Simulation summary

According to r2SCAN+rVV10, the WSi2(001)/Pca2_1-HfO2(001)/WSi2(001) junction in short circuit with Si termination of both electrodes (8 cation planes thick, tetragonal WSi2 strained to fit the film, abrupt single-domain model, polarization counted from cubic fluorite, planes counted from the interface that the polarization points away from) (remark: not checked against measurements) has a mean Bader charge per cation in cation plane 1 of 2.54 e, a mean Bader charge per cation in cation plane 2 of 2.66 e, a mean Bader charge per cation in cation plane 3 of 2.66 e, a mean Bader charge per cation in cation plane 4 of 2.66 e, a mean Bader charge per cation in cation plane 5 of 2.66 e and a mean Bader charge per cation in cation plane 6 of 2.66 e. According to rev-vdW-DF2, splitting of CH3C(C)CC(CH3)CO* into co-products CH3C(C)CCCH3* and CO* on the (10-11) face of ruthenium has a breaking C–C bond length in the transition state of 1.67 Å, a magnitude of the imaginary frequency at the transition state in the rigid-slab approximation of 282 cm-1, a total net Bader charge of the adsorbed species in the TS geometry of -1.16 e and a zero-point energy contribution to the forward activation barrier of -0.07 eV. At the CCSD(T)//PBE0-D3(BJ) level, the gas-phase reaction PbH3 → PbH2 + H shows an enthalpy of bond dissociation at 298 K of 131.5 kJ/mol. According to r2SCAN+rVV10, N2 adsorbed on OH-terminated amorphous InGaZnO4 (6.9 OH nm⁻²) (molecular adsorbate, areal density 0.86 nm⁻²) (remark: one small patch, and a learned potential made the glass; the surface is metastable, as it has a lower form) has a shortest hydrogen bond donated by surface O-H groups, H···N distance of 2.12 Å and a largest change in d(N–N) from the free to the adsorbed molecule of 0.000 Å.